Computed values

Crystal	Symmetry	Case	Functional	Remark	Result
amorphous Ga-Zn oxide (Ga:Zn = 5:1)	-	O atom (bonded to 2 Ga and 1 Zn; 2.77 Å from the defect) at an O vacancy holding two H (charge +2; as one H on metal and a hydroxyl; the missing O was bonded to 2 Ga and 2 Zn; nearest metals Ga at 1.8 Å, Zn at 2.2 Å, Ga at 2.3 Å, Zn at 2.5 Å and Ga at 3.2 Å)	DFT-r2SCAN	not checked against measurements; a learned potential made the glass; without the cell's charged background, about 0.2 eV higher per unit of positive charge; with the core hole its sign may differ	initial-state O 1s core-level shift (CLS) from the mean O binding energy in the defect-free film 0.45 eV; O 1s binding energy shift in the initial-state approximation, relative to the same atom without the defect 0.06 eV
α-cristobalite SiO2(101) surface with 2.4 OSi(CH3)3 and 2.4 OH groups per nm²	-	Cl atom (bonded to Ta; Cl-Ta 2.26 Å) of intact adsorbed TaCl5, surface coverage 0.61 nm⁻²	r²SCAN ΔSCF on r²SCAN+rVV10 geometries	its lab check passed, but had no case like this; one of several forms of this termination	Cl 2p3/2 binding energy (referenced to the vacuum level of the adsorbate-free surface, calibrated to one measured line) 204.67 eV
gas-phase ion-pair formation e⁻ + ZrCl4(PMe3) → ZrCl4⁻ + PMe3⁺ + e⁻	-	-	B2GP-PLYP-D3(BJ)//ωB97X-D3(BJ)	not checked against measurements	minimum energy thermochemically required for the reaction at 0 K 7.33 eV
Al	#225	suspended (100)-oriented film, 2.99 nm in thickness,, at 300 K, for charge transport in the [011] direction in a slab of 15 atomic planes	DFT-r2SCAN	not checked against measurements	ballistic conductance per unit width at E − E_F = -0.2 eV 48.5 G₀/nm; ballistic conductance per unit width at E − E_F = -0.1 eV 48.3 G₀/nm; ballistic conductance per unit width at E − E_F = +0.1 eV 49.1 G₀/nm; ballistic conductance per unit width at E − E_F = +0.2 eV 49.8 G₀/nm
ZnInGaO4	#160	P(In) center, modeled as ordered, charge state q = +2	DFT-r2SCAN	-	P off-centering distance d_off 0.02 Å
bulk solid ZrF4	C2/c	etch reaction ZrF4(s) + 4 HBr(g) → ZrBr4(g) + 4 HF(g)	ωB97M-V//r²SCAN+rVV10	only r2SCAN+rVV10 has a lab check's verdict	energy change of the overall reaction per etched atom 3.47 eV
ZnP2	P41212	-	rev-vdW-DF2	not checked against measurements	heat of formation (from solid Zn and black phosphorus) -0.25 eV/atom
OsAl	Pm-3m	C trapped at a vacancy of Al	PBEsol on rescaled r²SCAN geometries	not checked against measurements; the lone vacancy reconstructs, with one Os atom moved from its own site to a site of Al	log10 of the vacancy concentration per host atom required to trap 50% of the C at 100 °C -10.2; log10 of the vacancy concentration per host atom required to trap 50% of the C at 400 °C -5.6; log10 of the vacancy concentration per host atom required to trap 50% of the C at 800 °C -3.5